Computed values

1. iridium (Im$\bar{3}$m, No. 229): SCAN (remark: doubtful: the cell isn't fully relaxed) magnetization M 0.00 μ_B/atom
2. Fe$_{2}$CoNi (P4mm, No. 99): MACE-MPA-0 (machine-learned potential) (remark: without LO-TO splitting) maximum zone-center phonon frequency (no LO-TO splitting) 234 cm^-1
3. Pb$_{5}$Ge$_{3}$O$_{8}$ (Cm, No. 8), external pressure of 1 GPa: rev-vdW-DF2 orientationally averaged effective hole mass (harmonic average) 2.318 m0
4. Hf$_{5}$Co$_{4}$Ni (P4/mmm, No. 123), (001)-plane biaxial strain: +3%, cell clamped out of plane: GGA-PBE magnetization M 0.36 μ_B/atom
5. BaPbOS (R3m, No. 160): SevenNet-l3i5+D3(BJ) (machine-learned potential) formation energy -1.60 eV atom⁻¹
6. Co$_{2}$Pt$_{3}$Si$_{10}$ (I4/mmm, No. 139), external pressure of 6 GPa: r²SCAN mean atomic volume 14.0 Å³/atom
7. CaZn$_{2}$CdO$_{4}$ (Pm, No. 6): SevenNet-0 (machine-learned potential) (remark: without LO-TO splitting) maximum zone-center phonon frequency (no LO-TO splitting) 514 cm^-1
8. CsCaI$_{2}$Br (Pmmm, No. 47), (001) biaxial strain, ε = +2%: DFT-LDA mean atomic volume 38.3 Å³/atom
9. Ag$_{2}$Hg (P6/mmm, No. 191): GGA-PBE formation energy 0.11 eV atom⁻¹
10. ordered Sn$_{0.5}$Ge$_{0.5}$S (Pmn2$_{1}$, No. 31), under +3.6% shear between [001] and [100]: rev-vdW-DF2 nearest-neighbor distance averaged over all atoms 2.553 Å, shortest Sn–X distance (X in the first shell) 2.655 Å, distance from Sn to its farthest first-shell neighbor 2.673 Å
11. Sr$_{4}$Co$_{3}$F$_{14}$ (P$\bar{6}$2m, No. 189): PBE+U formation energy -3.38 eV atom⁻¹
12. ordered Mg$_{0.75}$Zn$_{0.25}$O (R$\bar{3}$m, No. 166), (10$\bar{1}$0) biaxial strain, ε = -0.75%: rigid-ion Morse (force field) mean atomic volume 9.3 Å³/atom
13. D022 NbPd$_{3}$ (I4/mmm, No. 139), (100)-plane biaxial strain: +2.4%, cell clamped out of plane: r²SCAN DOS within ~0.2 eV of E$_{F}$ 0.479 states/eV per atom, Fermi-surface average of v$_{F}$ 4.572 10⁵ m/s, energy relative to the unstrained structure 23.68 meV/atom, mean biaxial stress (tension positive) 9.811 GPa
14. Sr$_{2}$TaSnO$_{6}$ (P4/mmm, No. 123): r²SCAN DOS within ~0.2 eV of E$_{F}$ 0.181 states/eV per atom
15. Hg$_{3}$ZnSSe$_{3}$ (R3m, No. 160): GGA-PBE formation energy -0.32 eV atom⁻¹
16. CoCu$_{2}$ (Fm$\bar{3}$m, No. 225): GGA-PBEsol formation energy 0.74 eV atom⁻¹
17. Pb8S7Se (P2/m), -0.75% biaxial strain in the (001) plane: r²SCAN calculated E$_{g}$^dir 0.577 eV
18. Cs$_{2}$GeBrI$_{5}$ (I4mm, No. 107): DFT-LDA mean atomic volume 36.7 Å³/atom
19. Ba$_{2}$SnTiO$_{6}$ (Amm2, No. 38): PET-OMAD-S (machine-learned potential) mean atomic volume 13.5 Å³/atom
20. Li$_{2}$PbTiSe$_{4}$ (Pmm2, No. 25): revPBE (remark: doubtful: it includes the strain energy of another functional's geometry) formation energy -0.87 eV atom⁻¹
21. Y$_{3}$ScCu$_{4}$ (Im$\bar{3}$m, No. 229), (111) biaxial strain, ε = +1%: r²SCAN DOS within ~0.2 eV of E$_{F}$ 0.601 states/eV per atom, energy relative to the unstrained structure 1.733 meV/atom, mean biaxial stress (tension positive) 1.383 GPa
22. YScSi$_{2}$O$_{7}$ (C2, No. 5), (001) biaxial strain, ε = +0.75%: GGA-PBE conduction-band effective mass 2.13 m0
23. YInAl$_{2}$N$_{4}$ (Pmm2, No. 25): GGA-PBEsol D$_{calc}$ 5.943 g/cm³, nearest-neighbor distance averaged over all atoms 2.106 Å, a-axis lattice constant 3.075 Å, unit-cell parameter b 4.556 Å, lattice parameter c 6.258 Å, average of the 6 shortest interatomic distances from the In site 2.317 Å
24. ZrSiC$_{2}$ (P3m1, No. 156): GGA-PBEsol (remark: doubtful) conduction-band effective mass 0.79 m0